Computed values

Formula, Case, Functional, Remark, Core-level Ta 4f7/2 binding-energy shift (relative to the substrate's own line) [eV]
clean (100) facet of the cubic polymorph of TaN (distorted structure), "surface Ta atom (bonded to 5 N, and to F of the adsorbate; 0.7 Å below the adsorbate-free surface's top heavy atom; one of 3 alike) beside reacted MoF6 (split into F5Mo (on N and Ta) and F (on Ta)), adsorbed at a surface density of 0.65 × 10¹⁴ per cm²", PBEsol ΔSCF on r²SCAN+rVV10 geometries, "its lab check passed, but had no case like this; the thin slab distorts; the surface is metastable, as it has a lower form; the slab is probably too thin, so it may be 0.4 eV off; other products may be lower", 0.04